| Crystal | Functional | Shortest C-Rh distance (adsorbate C, surface Rh) [Å] | Maximum C-H bond length within the adsorbate [Å] | C-C bond length of the adsorbed species [Å] |
|---|---|---|---|---|
| CH₂CCH* on Rh(100) | rev-vdW-DF2 | 2.04 | 1.10 | 1.42 |